Simulation summary

amorphous In-Ga-Zn oxide (In:Ga:Zn = 5:1:6), O atom (bonded to 2 In and 2 Zn; 3.66 Å from the defect) at an O vacancy (charge 0; the missing O was bonded to 2 In and 2 Zn; nearest metals Zn at 2.1 Å, In at 2.3 Å, Zn at 2.3 Å, In at 2.5 Å and Zn at 2.9 Å) by LAK on r²SCAN geometries (remark: such values missed their lab check; a learned potential made the glass; it may ionize in a larger cell) → ¹⁷O quadrupolar coupling constant C_Q 1.72 MHz
amorphous InGaZnO4, O atom (bonded to 1 In, 1 Ga and 1 Zn; 3.33 Å from the defect) at interstitial H (charge -1; as a hydroxyl; nearest metals Ga at 2.3 Å, Ga at 2.5 Å, Zn at 2.8 Å, In at 2.9 Å and In at 3.0 Å) by HSE06 on r²SCAN geometries (remark: such values missed their lab check; a learned potential made the glass; it may ionize in a larger cell; metals trap two of the electrons, and in HSE06 such forms are almost never as stable as charge +1; includes a lasting rearrangement of the glass) → ¹⁷O quadrupolar coupling constant C_Q 5.62 MHz
amorphous In-Ga-Zn oxide (In:Ga:Zn = 1:1:4), O atom (bonded to 1 Ga and 2 Zn; 3.01 Å from the defect) at an O vacancy (charge +2; the missing O was bonded to 4 Zn; nearest metals Zn at 2.0 Å, Zn at 2.1 Å, Zn at 2.2 Å, Zn at 2.8 Å and Zn at 3.3 Å) by LAK on r²SCAN geometries (remark: such values missed their lab check; a learned potential made the glass) → ¹⁷O quadrupolar coupling constant C_Q 2.84 MHz
amorphous In-Ga-Zn oxide (In:Ga:Zn = 2:1:2), O atom (bonded to 1 In, 1 Ga and 2 Zn; 3.55 Å from the defect) at interstitial H (charge -1; as a hydroxyl; nearest metals Ga at 2.5 Å, Ga at 2.6 Å, Zn at 2.7 Å, Zn at 2.7 Å and Zn at 3.0 Å) by r²SCAN (remark: such values missed their lab check; a learned potential made the glass; it may ionize in a larger cell; metals trap two of the electrons, and in HSE06 such forms are almost never as stable as charge +1; includes a lasting rearrangement of the glass; the sign means little, as η is near 1) → ¹⁷O quadrupolar coupling constant C_Q -2.06 MHz, electric-field-gradient (EFG) asymmetry η 0.96
amorphous gallium-zinc oxide (2:1 Ga:Zn), O atom (bonded to 2 Ga and 2 Zn; 3.87 Å from the defect) at an O vacancy holding one H (charge +1; as H on metal; the missing O was bonded to 3 Ga; nearest metals Ga at 1.8 Å, Ga at 2.0 Å, Ga at 2.3 Å, Zn at 3.2 Å and Ga at 3.3 Å) by r²SCAN (remark: such values missed their lab check; a learned potential made the glass; the sign means little, as η is near 1) → ¹⁷O quadrupolar coupling constant C_Q -2.33 MHz, electric-field-gradient (EFG) asymmetry η 0.93
amorphous In-Ga-Zn-O (In:Ga:Zn = 4:2:3), O atom (bonded to 4 In; 3.02 Å from the defect) at interstitial H (charge -1; as a hydroxyl; nearest metals Zn at 2.3 Å, Zn at 2.5 Å, Zn at 2.7 Å, In at 2.7 Å and In at 2.8 Å) by HSE06 on r²SCAN geometries (remark: such values missed their lab check; a learned potential made the glass; it may ionize in a larger cell; metals trap two of the electrons, and in HSE06 such forms are almost never as stable as charge +1) → ¹⁷O quadrupolar coupling constant C_Q 2.16 MHz
amorphous In-Ga-Zn-O (In:Ga:Zn = 2:2:1), O atom (bonded to 3 In and 1 Ga at 1.94 to 2.36 Å), quenched sample no. 1, free of defects by r²SCAN with semicore states (remark: such values missed their lab check; a learned potential made the glass) → ¹⁷O quadrupolar coupling constant C_Q 2.90 MHz
amorphous In-Ga-Zn-O (In:Ga:Zn = 2:1:3), O atom (bonded to 1 In, 1 Ga and 1 Zn; 2.49 Å from the defect) at interstitial H (charge -1; as H on metal; nearest metals Ga at 1.7 Å, Zn at 2.0 Å, Zn at 2.4 Å, Zn at 2.8 Å and Zn at 3.2 Å) by r²SCAN (remark: such values missed their lab check; a learned potential made the glass; usually not the lowest form at this charge) → ¹⁷O quadrupolar coupling constant C_Q 5.65 MHz, electric-field-gradient (EFG) asymmetry η 0.81
amorphous In-Ga-Zn-O (In:Ga:Zn = 1:3:2), O atom (bonded to 2 Ga and 1 Zn at 1.83 to 2.03 Å) (the lower in coupling of 2 such), quenched sample no. 1, free of defects by HSE06 on r²SCAN geometries (remark: such values missed their lab check; a learned potential made the glass) → ¹⁷O quadrupolar coupling constant C_Q 5.25 MHz
amorphous In-Ga-Zn-O (In:Ga:Zn = 2:1:1), O atom (bonded to 1 In, 1 Ga and 1 Zn; to 2 In, 1 Ga and 1 Zn without the defect; 2.66 Å from the defect) at an O vacancy (charge 0; the missing O was bonded to 1 In, 1 Ga and 1 Zn; nearest metals Ga at 1.4 Å, In at 1.8 Å, Zn at 2.0 Å, In at 3.6 Å and In at 3.8 Å) by LAK on r²SCAN geometries (remark: such values missed their lab check; a learned potential made the glass) → ¹⁷O quadrupolar coupling constant C_Q 4.20 MHz
amorphous In-Ga-Zn-O (In:Ga:Zn = 1:3:6), O atom (bonded to 1 Ga and 2 Zn at 1.83 to 1.94 Å), quenched sample no. 1, free of defects by r²SCAN (remark: such values missed their lab check; a learned potential made the glass; the sign means little, as η is near 1) → ¹⁷O quadrupolar coupling constant C_Q -4.53 MHz, electric-field-gradient (EFG) asymmetry η 0.92
amorphous indium-zinc oxide (1:3 In:Zn), O atom (bonded to 2 In and 2 Zn; 2.90 Å from the defect) at an O vacancy (charge 0; the missing O was bonded to 1 In and 3 Zn; nearest metals Zn at 1.7 Å, Zn at 1.8 Å, In at 2.0 Å, Zn at 2.4 Å and In at 3.3 Å) by r²SCAN (remark: such values missed their lab check; a learned potential made the glass) → ¹⁷O quadrupolar coupling constant C_Q 2.57 MHz, electric-field-gradient (EFG) asymmetry η 0.55